We ran HSE06 on interstitial Ti in monoclinic HfO2 (space group P21/c) (charge +1, spin 1/2, about Ci symmetry, nucleus: Hf with 7 O at 2.03 to 2.25 Å, 4.95 Å from the atom with the most spin, mean of 2 alike) (remark: hardly checked against measurements for such a metal; the isotropic part lacks core polarization) and found that its isotropic component of the ¹⁷⁷Hf hyperfine tensor is 3.95 MHz and its ¹⁷⁷Hf anisotropic hyperfine parameter b (A∥ = a + 2b) is 0.34 MHz.